DFT results

[MS2] InAlO3 [R32], substitutional Pb on the In site, 1 out of 8: cell spin magnetic moment = 0.926 Bohr magnetons, largest local spin magnetic moment μ_spin = 0.196 Bohr magnetons
[mBJ] Na3OCl [Pm-3m], S substituting for Cl, 1 in 8: cell spin magnetic moment = 1 Bohr magnetons, largest local spin magnetic moment μ_spin = 0.117 Bohr magnetons
[DFT (PBEsol)] willemite-II trisilicon tetranitride, substitutional C on the N site, 6.25% C doping: cell spin magnetic moment = 1 Bohr magnetons, largest local spin magnetic moment μ_spin = 0.218 Bohr magnetons
[DFT (PBEsol)] phenacite-type germanium(IV) nitride, neutral Ge vacancy, supercell size: 28 atoms: cell spin magnetic moment = 4.001 Bohr magnetons
[r²SCAN+D3(BJ)] In2Ga3AlP6 [P3m1], neutral Ga vacancy (site 3 of 3), supercell size: 36 atoms (remark: doubtful: the moment doesn't fit the electron count, so bands are partly filled on this k-mesh): cell spin magnetic moment = 1.375 Bohr magnetons, largest local spin magnetic moment μ_spin = 0.270 Bohr magnetons
[r2SCAN meta-GGA] Bi2Sb2SeTe2S3, Si substituting for Sb (3-fold site) in a sheet, 25% Si: cell spin magnetic moment = 1 Bohr magnetons, largest local spin magnetic moment μ_spin = 0.176 Bohr magnetons
[DFT (PBEsol)] yttrium monoaluminate [R32], neutral H interstitial, supercell size: 40 atoms: cell spin magnetic moment = 1 Bohr magnetons, largest local spin magnetic moment μ_spin = 0.270 Bohr magnetons
[RPBE+D3] ordered In0.5Al0.25Ga0.25S0.25Se0.75 [P3m1], substitutional Ge on the Al site, 1 out of 4 (remark: doubtful: the moment doesn't fit the electron count, so bands are partly filled on this k-mesh): cell spin magnetic moment = 0.556 Bohr magnetons, largest local spin magnetic moment μ_spin = 0.110 Bohr magnetons
[r²SCAN0] SnPtS2Se2 [P3m1], Nb substituting for Sn, 1 in 4 (remark: doubtful): cell spin magnetic moment = 0.000 Bohr magnetons, largest local spin magnetic moment μ_spin = 0.000 Bohr magnetons
[DFT (PBE)] ilmenite-type MnSnO3 [R-3], neutral Sn vacancy, 40-atom cell: cell spin magnetic moment = 1.962 Bohr magnetons, largest local spin magnetic moment μ_spin = 4.431 Bohr magnetons
[PBE+U+D3(BJ)] LiCuO [C2/m], neutral Cu vacancy (5-fold site), 24-atom cell: cell spin magnetic moment = 1 Bohr magnetons, largest local spin magnetic moment μ_spin = 0.221 Bohr magnetons
[DFT (PBEsol)] GeSi2N4 [Pm], neutral N vacancy (site 5 of 8), supercell size: 28 atoms (remark: doubtful): cell spin magnetic moment = 0.252 Bohr magnetons, largest local spin magnetic moment μ_spin = 0.035 Bohr magnetons
[DFT (PBEsol)] NaLiAsPN4 [I-4], C substituting for N, 1 in 16: cell spin magnetic moment = 1 Bohr magnetons, largest local spin magnetic moment μ_spin = 0.338 Bohr magnetons
[RPBE] scandium(III) oxide [R-3c], substitutional As on the O site, 1 out of 24: cell spin magnetic moment = 1 Bohr magnetons, largest local spin magnetic moment μ_spin = 0.333 Bohr magnetons
[DFT (PBEsol)] nickel, Fe at a substitutional site, 1 out of 27 (remark: doubtful): cell spin magnetic moment = 19.21 Bohr magnetons
[DFT (PBE)] ordered InSb0.75As0.25 [P-43m], neutral In vacancy, supercell size: 32 atoms (remark: doubtful: the moment doesn't fit the electron count, so bands are partly filled on this k-mesh): cell spin magnetic moment = 1.147 Bohr magnetons, largest local spin magnetic moment μ_spin = 0.073 Bohr magnetons